Relaxed structures from a DFT study of Fe on Zn's site at the Se core of the 30° Shockley partial in ZnSe (F-43m)

They can include metastable forms and reference structures, such as a clean host or a free molecule. Learned potentials proposed many of the starting structures, and made any amorphous part.

The defect in the dipole's cell (FeSe288Zn287, charge +2, net moment 4 μB), relaxed in r2SCAN:
576
Lattice="21.4935 -19.6491 0.9503 20.2659 19.6491 -1.1305 0 0 16.0278" pbc="T T T"
Zn 13.328 10.175 -0.451
Zn 27.231 10.244 -0.524
Se 27.231 12.679 -0.485
Se 22.658 6.132 -0.357
Zn 17.994 6.92 -0.354
Zn 24.951 6.971 -0.417
Se 17.98 9.376 -0.386
Se 24.931 9.411 -0.435
Zn 20.295 10.202 -0.382
Se 13.356 12.649 -0.444
Se 20.309 12.657 -0.36
Zn 15.686 13.456 -0.371
Zn 22.621 13.489 -0.389
Zn 22.723 3.687 -0.275
Se 22.659 15.94 -0.32
Zn 18.074 16.756 -0.275
Se 25.247 -0.422 -0.073
Zn 20.635 0.41 -0.079
Zn 27.493 0.465 -0.099
Se 18.355 -0.425 -0.048
Zn 13.793 0.388 -0.036
Zn 18.481 -2.874 0.099
Zn 25.43 -2.879 0.117
Se 16.193 -3.712 0.181
Se 30.206 -3.627 0.225
Zn 30.187 -6.129 0.315
Zn 11.603 -3.028 0.341
Se 13.941 -7.01 0.372
Zn 9.287 -6.202 0.535
Se 9.291 -3.77 0.594
Zn 32.559 -2.917 0.568
Se 37.234 -3.727 0.654
Zn 4.703 -2.871 0.757
Se 39.697 -0.43 0.799
Fe 9.514 0.318 0.814
Se 4.777 -0.417 0.881
Se 32.773 -0.421 0.851
Zn 2.507 0.438 0.95
Zn 37.416 0.412 0.851
Se 37.58 2.86 1.055
Zn 5.092 3.694 1.18
Zn 33.081 3.79 1.199
Se 9.825 2.732 1.258
Se 33.063 6.206 1.271
Zn 30.744 0.667 1.396
Se 30.752 3.032 1.448
Zn 7.504 6.903 1.365
Se 12.159 6.034 1.51
Zn 28.408 7.026 1.455
Se 28.404 9.453 1.468
Zn 26.082 13.499 1.534
Zn 12.224 3.552 1.563
Se 26.127 6.161 1.582
Zn 14.483 6.883 1.6
Zn 21.485 6.945 1.645
Se 14.489 9.353 1.561
Se 21.463 9.394 1.619
Zn 16.811 10.179 1.615
Zn 23.769 10.225 1.577
Se 16.838 12.643 1.633
Se 23.774 12.672 1.603
Zn 19.159 13.471 1.65
Se 16.945 2.845 1.708
Se 23.896 2.86 1.738
Zn 19.25 3.669 1.735
Zn 26.159 3.725 1.656
Se 19.179 6.119 1.655
Se 19.211 15.929 1.72
Zn 21.531 16.773 1.698
Se 21.794 -0.418 1.941
Se 28.709 -0.407 1.931
Zn 17.163 0.402 1.924
Zn 24.073 0.418 1.916
Se 14.884 -0.439 1.992
Se 24.241 -16.764 2.094
Zn 19.635 -15.945 2.127
Se 19.641 -3.686 2.114
Se 26.64 -3.671 2.142
Zn 21.941 -2.869 2.088
Se 19.697 -13.495 2.205
Se 26.651 -13.5 2.204
Zn 22.016 -12.668 2.179
Se 22.038 -10.213 2.207
Zn 24.357 -9.401 2.214
Se 24.353 -6.939 2.186
Zn 19.698 -6.136 2.187
Zn 26.673 -6.144 2.227
Zn 15.008 -2.888 2.164
Zn 28.963 -2.894 2.185
Zn 15.123 -12.658 2.297
Se 29.017 -10.265 2.295
Se 15.109 -10.227 2.347
Zn 17.418 -9.4 2.256
Se 17.393 -6.956 2.25
Se 31.355 -6.959 2.336
Se 12.738 -3.753 2.35
Zn 31.336 -9.445 2.384
Zn 12.761 -6.184 2.366
Zn 10.456 -9.4 2.484
Se 10.444 -6.969 2.534
Zn 33.691 -6.185 2.504
Se 33.738 -3.705 2.573
Zn 8.155 -2.902 2.607
Se 8.262 -0.48 2.649
Se 5.841 -3.708 2.733
Zn 36.091 -2.907 2.662
Se 36.241 -0.44 2.842
Zn 6.017 0.403 2.844
Zn 40.853 0.418 2.817
Se 1.378 -0.417 2.947
Zn 33.996 0.459 2.877
Zn 36.476 3.712 3.073
Se 6.278 2.844 3.164
Se 34.151 2.886 3.181
Zn 8.668 3.507 3.331
Zn 31.907 7.022 3.291
Se 8.678 6.019 3.358
Se 29.587 6.236 3.446
Se 11.004 9.363 3.449
Zn 29.553 3.827 3.467
Zn 10.99 6.882 3.495
Zn 27.236 10.257 3.483
Se 27.237 12.692 3.523
Se 13.437 2.8 3.612
Se 15.686 6.105 3.613
Zn 24.953 6.975 3.59
Se 17.987 9.383 3.62
Se 24.936 9.417 3.573
Zn 13.329 10.177 3.555
Zn 20.301 10.209 3.625
Se 13.357 12.651 3.562
Se 20.317 12.663 3.647
Zn 15.687 13.459 3.636
Zn 22.63 13.497 3.616
Se 27.332 2.892 3.666
Zn 15.741 3.647 3.69
Zn 22.722 3.689 3.732
Se 22.66 6.134 3.651
Zn 18.002 6.927 3.651
Se 22.676 15.949 3.685
Zn 18.078 16.756 3.734
Se 11.443 -0.515 3.844
Se 20.433 2.855 3.753
Se 18.324 -0.417 3.946
Se 25.247 -0.42 3.939
Zn 20.611 0.41 3.924
Zn 27.493 0.467 3.911
Zn 13.656 0.338 3.99
Se 20.767 -16.779 4.121
Zn 23.091 -15.941 4.101
Se 23.122 -3.679 4.106
Zn 18.459 -2.866 4.104
Zn 25.431 -2.877 4.125
Se 23.166 -13.487 4.177
Zn 18.561 -12.667 4.219
Zn 25.49 -12.67 4.199
Se 25.525 -10.209 4.219
Zn 20.881 -9.399 4.213
Se 20.863 -6.946 4.194
Se 27.865 -6.939 4.241
Zn 23.175 -6.137 4.184
Se 16.164 -3.688 4.182
Se 30.207 -3.627 4.23
Se 16.245 -13.496 4.29
Se 18.567 -10.219 4.256
Zn 27.854 -9.415 4.277
Zn 16.221 -6.134 4.251
Zn 30.189 -6.128 4.319
Zn 13.944 -9.405 4.355
Se 13.921 -6.97 4.367
Zn 11.573 -2.847 4.356
Se 11.624 -10.199 4.471
Zn 9.28 -6.13 4.551
Se 9.273 -3.7 4.618
Zn 32.559 -2.917 4.574
Se 37.236 -3.725 4.661
Zn 4.725 -2.857 4.757
Se 39.7 -0.431 4.812
Se 4.853 -0.402 4.858
Se 32.773 -0.42 4.858
Zn 2.565 0.43 4.941
Zn 37.418 0.41 4.86
Se 37.584 2.858 5.062
Zn 5.099 3.697 5.155
Zn 33.082 3.796 5.206
Se 33.064 6.213 5.277
Zn 7.505 6.924 5.322
Zn 30.746 0.672 5.402
Se 9.905 2.777 5.382
Se 30.754 3.037 5.454
Se 12.186 6.101 5.521
Zn 28.408 7.031 5.462
Se 28.404 9.458 5.475
Zn 26.087 13.514 5.537
Zn 12.214 3.635 5.556
Se 26.127 6.162 5.59
Zn 14.508 6.915 5.604
Se 14.503 9.38 5.568
Se 21.467 9.4 5.626
Zn 16.824 10.194 5.621
Zn 23.773 10.232 5.582
Se 16.847 12.655 5.64
Se 23.78 12.68 5.611
Se 16.948 2.853 5.718
Se 23.892 2.86 5.746
Zn 19.251 3.675 5.743
Zn 26.157 3.726 5.664
Se 19.183 6.125 5.663
Zn 21.488 6.95 5.652
Zn 19.168 13.48 5.656
Se 19.224 15.937 5.727
Zn 21.546 16.781 5.703
Zn 10.305 0.312 5.759
Se 21.775 -0.416 5.947
Se 28.712 -0.405 5.937
Zn 17.155 0.409 5.934
Zn 24.058 0.417 5.922
Se 14.88 -0.423 6.001
Se 24.252 -16.766 6.09
Zn 19.638 -15.947 6.134
Se 19.626 -3.679 6.119
Se 26.643 -3.67 6.147
Zn 21.93 -2.867 6.094
Se 19.701 -13.497 6.211
Se 26.655 -13.493 6.194
Zn 22.02 -12.669 6.185
Se 22.043 -10.214 6.212
Zn 24.361 -9.401 6.22
Se 24.357 -6.94 6.192
Zn 19.691 -6.13 6.194
Zn 26.676 -6.142 6.231
Zn 14.991 -2.865 6.181
Zn 28.966 -2.892 6.191
Zn 15.12 -12.639 6.304
Se 29.017 -10.249 6.284
Zn 17.414 -9.389 6.263
Se 31.357 -6.955 6.342
Se 17.382 -6.943 6.254
Se 12.715 -3.721 6.339
Se 15.1 -10.203 6.353
Zn 31.34 -9.44 6.386
Zn 12.752 -6.151 6.372
Zn 10.454 -9.388 6.486
Se 10.441 -6.956 6.532
Zn 33.693 -6.182 6.511
Se 33.74 -3.702 6.579
Se 5.846 -3.691 6.745
Zn 36.093 -2.906 6.669
Zn 8.149 -2.848 6.653
Se 36.24 -0.439 6.849
Zn 40.879 0.416 6.818
Se 1.414 -0.409 6.946
Se 8.219 -0.412 6.859
Zn 5.977 0.477 6.866
Zn 33.996 0.46 6.882
Zn 36.477 3.712 7.076
Se 6.268 2.907 7.162
Se 34.152 2.887 7.186
Zn 8.648 3.677 7.279
Zn 31.908 7.029 7.296
Se 8.66 6.137 7.352
Zn 29.553 3.83 7.473
Se 29.588 6.24 7.452
Zn 10.999 6.911 7.503
Se 11.01 9.389 7.46
Zn 27.235 10.259 7.49
Se 27.236 12.696 7.53
Se 13.445 2.847 7.611
Se 15.692 6.121 7.623
Zn 24.952 6.976 7.597
Se 17.991 9.389 7.628
Se 24.936 9.418 7.58
Zn 13.336 10.189 7.565
Zn 20.305 10.213 7.632
Se 13.362 12.66 7.57
Zn 15.692 13.464 7.644
Zn 22.634 13.503 7.623
Se 27.332 2.893 7.671
Zn 15.757 3.668 7.7
Zn 22.718 3.687 7.741
Se 22.659 6.134 7.659
Zn 18.008 6.934 7.66
Se 20.321 12.668 7.655
Se 22.683 15.956 7.696
Zn 18.082 16.76 7.738
Se 20.428 2.854 7.763
Se 25.247 -0.421 7.939
Zn 20.593 0.408 7.936
Zn 27.492 0.468 7.914
Se 11.473 -0.445 7.951
Se 18.3 -0.414 7.968
Zn 13.715 0.425 7.983
Se 20.775 -16.779 8.125
Zn 23.101 -15.944 8.099
Se 23.122 -3.68 8.106
Zn 18.448 -2.862 8.113
Zn 25.431 -2.878 8.13
Se 23.173 -13.488 8.18
Zn 18.564 -12.667 8.222
Zn 25.499 -12.673 8.198
Se 25.529 -10.211 8.224
Zn 20.884 -9.4 8.217
Se 20.865 -6.947 8.194
Se 27.866 -6.935 8.245
Zn 23.178 -6.138 8.188
Se 16.148 -3.68 8.194
Se 30.209 -3.624 8.237
Se 16.247 -13.495 8.288
Se 18.57 -10.219 8.255
Zn 27.855 -9.412 8.276
Zn 16.214 -6.127 8.259
Zn 30.19 -6.126 8.325
Zn 11.541 -2.851 8.321
Zn 13.937 -9.38 8.364
Se 13.905 -6.938 8.381
Se 11.623 -10.191 8.474
Zn 9.284 -6.152 8.554
Se 9.274 -3.717 8.628
Zn 32.561 -2.915 8.58
Se 37.241 -3.721 8.668
Zn 4.73 -2.844 8.764
Se 39.707 -0.428 8.81
Se 4.863 -0.387 8.889
Se 32.773 -0.419 8.863
Zn 9.409 0.415 8.923
Zn 37.423 0.412 8.862
Zn 2.568 0.433 8.964
Se 37.586 2.86 9.066
Zn 5.087 3.709 9.16
Zn 33.082 3.793 9.21
Se 9.788 2.838 9.309
Se 33.064 6.21 9.279
Zn 7.487 6.963 9.34
Zn 30.744 0.67 9.406
Se 30.753 3.035 9.459
Zn 12.162 3.578 9.546
Se 12.162 6.063 9.528
Zn 28.409 7.031 9.468
Se 28.406 9.46 9.481
Zn 26.088 13.516 9.546
Se 26.128 6.163 9.596
Zn 14.486 6.895 9.612
Se 14.495 9.365 9.576
Se 21.465 9.398 9.634
Zn 16.817 10.185 9.628
Zn 23.771 10.232 9.59
Se 16.844 12.649 9.647
Se 23.781 12.681 9.619
Se 16.937 2.844 9.73
Zn 26.158 3.727 9.669
Se 19.178 6.119 9.672
Zn 21.484 6.947 9.661
Zn 19.165 13.476 9.662
Se 19.219 15.934 9.734
Zn 21.54 16.778 9.709
Se 23.895 2.859 9.752
Zn 19.245 3.667 9.755
Se 21.787 -0.421 9.942
Se 28.71 -0.406 9.942
Zn 24.067 0.416 9.924
Se 14.805 -0.421 10.046
Zn 17.11 0.399 9.958
Se 24.246 -16.762 10.1
Zn 19.641 -15.947 10.136
Se 19.633 -3.686 10.114
Zn 21.935 -2.871 10.097
Se 19.703 -13.497 10.215
Se 26.649 -13.483 10.208
Zn 22.023 -12.67 10.188
Se 22.044 -10.215 10.218
Zn 24.363 -9.403 10.225
Se 17.389 -6.952 10.249
Se 24.358 -6.941 10.198
Zn 19.697 -6.136 10.195
Zn 26.677 -6.145 10.238
Se 26.643 -3.671 10.153
Zn 14.977 -2.868 10.194
Zn 28.966 -2.893 10.197
Zn 15.122 -12.649 10.302
Se 15.107 -10.215 10.341
Se 29.012 -10.219 10.298
Zn 17.419 -9.397 10.263
Zn 31.34 -9.428 10.397
Se 31.358 -6.945 10.351
Zn 12.736 -6.105 10.387
Se 12.668 -3.649 10.372
Zn 10.459 -9.392 10.494
Se 10.442 -6.956 10.544
Zn 33.695 -6.177 10.519
Se 33.741 -3.698 10.586
Zn 8.175 -2.89 10.669
Zn 36.094 -2.904 10.674
Se 5.855 -3.684 10.755
Zn 40.866 0.419 10.824
Se 8.298 -0.432 10.895
Se 36.242 -0.437 10.851
Zn 6.01 0.442 10.911
Zn 33.996 0.46 10.887
Se 1.397 -0.412 10.95
Zn 36.478 3.712 11.082
Se 6.242 2.887 11.171
Se 34.152 2.887 11.192
Zn 8.589 3.689 11.269
Zn 31.908 7.015 11.301
Se 8.646 6.143 11.357
Zn 29.553 3.824 11.479
Se 29.587 6.233 11.457
Zn 10.99 6.905 11.506
Se 11.006 9.382 11.466
Zn 27.232 10.249 11.497
Se 27.228 12.686 11.538
Se 13.39 2.784 11.614
Se 15.671 6.09 11.629
Zn 24.951 6.973 11.603
Se 17.981 9.375 11.635
Se 24.932 9.414 11.587
Zn 13.332 10.185 11.57
Zn 20.296 10.204 11.638
Se 13.359 12.656 11.577
Zn 15.689 13.461 11.65
Zn 22.627 13.495 11.631
Se 27.332 2.89 11.677
Zn 15.719 3.631 11.705
Zn 22.722 3.687 11.747
Se 22.658 6.132 11.665
Zn 17.99 6.917 11.666
Se 20.314 12.66 11.661
Se 22.672 15.949 11.702
Zn 18.077 16.758 11.744
Se 20.433 2.852 11.769
Se 18.331 -0.426 11.946
Se 25.248 -0.423 11.945
Zn 20.617 0.407 11.928
Zn 27.493 0.465 11.921
Se 20.769 -16.778 12.133
Zn 23.094 -15.94 12.108
Se 23.123 -3.682 12.112
Zn 18.462 -2.874 12.111
Zn 25.432 -2.881 12.137
Zn 13.677 0.379 12.082
Se 23.169 -13.486 12.19
Zn 18.564 -12.669 12.227
Zn 25.493 -12.668 12.212
Se 25.527 -10.207 12.236
Zn 20.884 -9.403 12.223
Se 20.865 -6.949 12.2
Zn 23.178 -6.141 12.195
Se 16.167 -3.703 12.178
Se 30.208 -3.623 12.245
Se 16.246 -13.496 12.293
Se 18.569 -10.221 12.261
Zn 27.853 -9.407 12.297
Se 13.922 -6.976 12.349
Se 27.865 -6.932 12.258
Zn 16.225 -6.149 12.256
Zn 30.19 -6.124 12.336
Zn 13.945 -9.413 12.35
Se 11.626 -10.207 12.477
Zn 11.576 -2.978 12.472
Zn 9.278 -6.183 12.571
Zn 32.56 -2.915 12.588
Se 9.271 -3.745 12.657
Se 37.236 -3.723 12.675
Zn 4.717 -2.857 12.774
Se 39.697 -0.429 12.815
Se 11.572 -0.586 12.949
Se 4.835 -0.399 12.895
Se 32.774 -0.419 12.87
Zn 9.385 0.447 12.913
Zn 37.416 0.412 12.87
Zn 2.544 0.433 12.964
Se 37.583 2.86 13.074
Zn 5.073 3.705 13.175
Zn 33.082 3.791 13.218
Se 9.773 2.851 13.281
Se 33.063 6.207 13.288
Zn 30.745 0.668 13.414
Zn 7.488 6.942 13.365
Se 30.753 3.033 13.466
Se 12.156 6.056 13.531
Zn 28.406 7.019 13.475
Se 28.4 9.445 13.487
Zn 12.159 3.578 13.556
Se 26.125 6.157 13.603
Zn 14.482 6.889 13.618
Se 14.491 9.358 13.582
Se 21.461 9.395 13.64
Zn 16.812 10.18 13.635
Zn 23.768 10.227 13.597
Se 23.775 12.675 13.626
Zn 26.083 13.503 13.557
Se 16.945 2.839 13.728
Zn 26.158 3.722 13.676
Se 19.176 6.12 13.676
Zn 21.483 6.946 13.666
Se 16.839 12.644 13.653
Zn 19.159 13.472 13.669
Se 19.211 15.93 13.74
Zn 21.531 16.776 13.717
Se 23.894 2.857 13.758
Zn 19.249 3.671 13.756
Zn 24.068 0.414 13.931
Se 14.963 -0.462 14.03
Se 21.787 -0.42 13.95
Se 28.71 -0.407 13.95
Zn 17.223 0.403 13.957
Se 24.234 -16.765 14.11
Zn 19.638 -15.946 14.146
Se 19.636 -3.687 14.121
Zn 21.937 -2.871 14.103
Se 19.7 -13.496 14.224
Se 26.646 -13.49 14.218
Zn 22.02 -12.669 14.199
Se 22.041 -10.214 14.227
Zn 24.361 -9.403 14.238
Se 24.356 -6.942 14.208
Zn 19.696 -6.138 14.202
Se 26.641 -3.672 14.163
Zn 15.038 -2.912 14.204
Zn 28.964 -2.894 14.206
Zn 15.122 -12.652 14.309
Se 15.103 -10.218 14.349
Se 29.012 -10.237 14.313
Zn 17.416 -9.402 14.27
Se 17.389 -6.957 14.257
Zn 26.675 -6.145 14.251
Zn 31.338 -9.438 14.407
Se 31.356 -6.953 14.359
Zn 12.784 -6.264 14.398
Se 12.787 -3.843 14.391
Zn 10.455 -9.427 14.5
Se 10.451 -6.998 14.545
Zn 33.692 -6.182 14.526
Se 33.738 -3.702 14.594
Zn 8.147 -2.89 14.677
Zn 36.091 -2.906 14.682
Se 5.838 -3.697 14.763
Zn 40.853 0.418 14.83
Se 8.188 -0.414 14.862
Se 36.24 -0.439 14.861
Zn 5.913 0.445 14.942
Zn 33.995 0.459 14.897
Se 1.381 -0.413 14.954
Zn 36.475 3.711 15.09
Se 6.227 2.879 15.185
Se 34.15 2.885 15.201
Zn 8.589 3.63 15.286
Zn 31.907 7.012 15.313
Se 8.652 6.093 15.378
Zn 29.553 3.822 15.487
Se 29.585 6.231 15.466
Zn 10.99 6.885 15.518
Se 11.003 9.365 15.474
Se 13.42 2.792 15.607
Se 15.675 6.096 15.634
Se 27.331 2.889 15.686
Zn 15.743 3.641 15.709
Se 20.434 2.853 15.773
Se 11.526 -0.593 15.931
Se 20.767 -16.778 16.143
Zn 23.092 -15.94 16.124
Se 23.121 -3.68 16.121
Se 23.167 -13.487 16.2
Zn 18.561 -12.668 16.236
Zn 25.495 -12.677 16.227
Se 25.526 -10.214 16.246
Zn 20.88 -9.401 16.231
Se 20.862 -6.947 16.21
Zn 23.175 -6.138 16.203
Se 16.243 -13.496 16.303
Se 18.565 -10.22 16.271
Zn 27.855 -9.421 16.313
Se 27.864 -6.943 16.268
Zn 16.234 -6.157 16.273
Zn 13.951 -9.44 16.378
Se 11.624 -10.211 16.493
